DFT results

* β-VO(PO$_{4}$) (#62): r2SCAN + SOC spin splitting ΔE$_{VB}$ 0.00 meV, k-linear spin-splitting coefficient of the valence band 0.00 eV Å, conduction-band spin splitting Δ$_{c}$ 0.00 meV, linear spin-splitting coefficient of the conduction band 0.00 eV Å
* CdZn(SeCN)4 (I-4): r2SCAN + SOC spin splitting ΔE$_{VB}$ 21 meV, k-linear spin-splitting coefficient of the valence band 0.13 eV Å, conduction-band spin splitting Δ$_{c}$ 0.00 meV
* C$_{18}$H$_{26}$F$_{12}$HgN$_{2}$P$_{2}$S$_{2}$ (#2): r2SCAN + SOC spin splitting ΔE$_{VB}$ 0.00 meV, k-linear spin-splitting coefficient of the valence band 0.00 eV Å, conduction-band spin splitting Δ$_{c}$ 0.00 meV, linear spin-splitting coefficient of the conduction band 0.00 eV Å
* Cd$_{2}$ZnAsI$_{3}$ (#6): r2SCAN + SOC spin splitting ΔE$_{VB}$ 0.00 meV, k-linear spin-splitting coefficient of the valence band 0.25 eV Å, conduction-band spin splitting Δ$_{c}$ 0.00 meV, linear spin-splitting coefficient of the conduction band 0.26 eV Å
* RbK2AuO2 (Pnnm): r2SCAN + SOC spin splitting ΔE$_{VB}$ 0.00 meV, k-linear spin-splitting coefficient of the valence band 0.00 eV Å, conduction-band spin splitting Δ$_{c}$ 0.00 meV, linear spin-splitting coefficient of the conduction band 0.00 eV Å
* LaAgI$_{4}$ (#12): r2SCAN + SOC spin splitting ΔE$_{VB}$ 0.00 meV, k-linear spin-splitting coefficient of the valence band 0.00 eV Å, conduction-band spin splitting Δ$_{c}$ 0.00 meV, linear spin-splitting coefficient of the conduction band 0.00 eV Å
* RaMoN3 (C2/m): r2SCAN + SOC spin splitting ΔE$_{VB}$ 0.00 meV, k-linear spin-splitting coefficient of the valence band 0.00 eV Å, conduction-band spin splitting Δ$_{c}$ 0.00 meV, linear spin-splitting coefficient of the conduction band 0.00 eV Å
* CdAsO2F (P21/m): r2SCAN + SOC spin splitting ΔE$_{VB}$ 0.00 meV, k-linear spin-splitting coefficient of the valence band 0.00 eV Å, conduction-band spin splitting Δ$_{c}$ 0.00 meV, linear spin-splitting coefficient of the conduction band 0.00 eV Å
* Hg3SnO2F6 (P-3m1): r2SCAN + SOC spin splitting ΔE$_{VB}$ 0.00 meV, k-linear spin-splitting coefficient of the valence band 0.00 eV Å, conduction-band spin splitting Δ$_{c}$ 0.00 meV, linear spin-splitting coefficient of the conduction band 0.00 eV Å
* BaSeS (#63): r2SCAN + SOC spin splitting ΔE$_{VB}$ 0.00 meV, k-linear spin-splitting coefficient of the valence band 0.00 eV Å, conduction-band spin splitting Δ$_{c}$ 0.00 meV, linear spin-splitting coefficient of the conduction band 0.00 eV Å
* RbSrVSe4 (P21/m): r2SCAN + SOC spin splitting ΔE$_{VB}$ 0.00 meV, k-linear spin-splitting coefficient of the valence band 0.00 eV Å, conduction-band spin splitting Δ$_{c}$ 0.00 meV, linear spin-splitting coefficient of the conduction band 0.00 eV Å
* BePo (#186): r2SCAN + SOC spin splitting ΔE$_{VB}$ 0.00 meV, conduction-band spin splitting Δ$_{c}$ 3 meV
* Ba$_{2}$BiInTe$_{5}$ (#36): r2SCAN + SOC spin splitting ΔE$_{VB}$ 8 meV, k-linear spin-splitting coefficient of the valence band 0.32 eV Å, conduction-band spin splitting Δ$_{c}$ 12 meV, linear spin-splitting coefficient of the conduction band 0.57 eV Å
* Li$_{2}$InAsS$_{4}$ (#74): r2SCAN + SOC spin splitting ΔE$_{VB}$ 0.00 meV, k-linear spin-splitting coefficient of the valence band 0.00 eV Å, conduction-band spin splitting Δ$_{c}$ 0.00 meV, linear spin-splitting coefficient of the conduction band 0.00 eV Å
* Rb$_{2}$LiYSb$_{2}$ (#72): r2SCAN + SOC spin splitting ΔE$_{VB}$ 0.00 meV, k-linear spin-splitting coefficient of the valence band 0.00 eV Å, conduction-band spin splitting Δ$_{c}$ 0.00 meV, linear spin-splitting coefficient of the conduction band 0.00 eV Å
* monoclinic Na$_{4}$P$_{4}$O$_{12}$·4H$_{2}$O: r2SCAN + SOC spin splitting ΔE$_{VB}$ 0.00 meV, k-linear spin-splitting coefficient of the valence band 0.00 eV Å, conduction-band spin splitting Δ$_{c}$ 0.00 meV, linear spin-splitting coefficient of the conduction band 0.00 eV Å
* Sr5CaBr12 (C2/m): r2SCAN + SOC spin splitting ΔE$_{VB}$ 0.00 meV, k-linear spin-splitting coefficient of the valence band 0.00 eV Å, conduction-band spin splitting Δ$_{c}$ 0.00 meV, linear spin-splitting coefficient of the conduction band 0.00 eV Å
* CaMgNiH$_{4}$ (#198): r2SCAN + SOC spin splitting ΔE$_{VB}$ 8 meV, conduction-band spin splitting Δ$_{c}$ 4 meV
* RaZnAsF (#129): r2SCAN + SOC spin splitting ΔE$_{VB}$ 0.00 meV, k-linear spin-splitting coefficient of the valence band 0.00 eV Å, conduction-band spin splitting Δ$_{c}$ 0.00 meV, linear spin-splitting coefficient of the conduction band 0.00 eV Å
* C$_{13}$H$_{14}$ClNO$_{2}$S$_{2}$ (#4): r2SCAN + SOC spin splitting ΔE$_{VB}$ 0.00 meV, conduction-band spin splitting Δ$_{c}$ 0.00 meV
* Li$_{6}$TlNbO$_{6}$ (#166): r2SCAN + SOC spin splitting ΔE$_{VB}$ 0.00 meV, k-linear spin-splitting coefficient of the valence band 0.00 eV Å, conduction-band spin splitting Δ$_{c}$ 0.00 meV, linear spin-splitting coefficient of the conduction band 0.00 eV Å
* Rb2SnI2Cl2 (I4/mmm): r2SCAN + SOC spin splitting ΔE$_{VB}$ 0.00 meV, k-linear spin-splitting coefficient of the valence band 0.00 eV Å, conduction-band spin splitting Δ$_{c}$ 0.00 meV, linear spin-splitting coefficient of the conduction band 0.00 eV Å
* Li2In(HPO4)(PO4) (P21): r2SCAN + SOC spin splitting ΔE$_{VB}$ 0.00 meV, conduction-band spin splitting Δ$_{c}$ 0.00 meV
* C$_{13}$H$_{14}$N$_{2}$O$_{3}$S (#2): r2SCAN + SOC spin splitting ΔE$_{VB}$ 0.00 meV, k-linear spin-splitting coefficient of the valence band 0.00 eV Å, conduction-band spin splitting Δ$_{c}$ 0.00 meV, linear spin-splitting coefficient of the conduction band 0.00 eV Å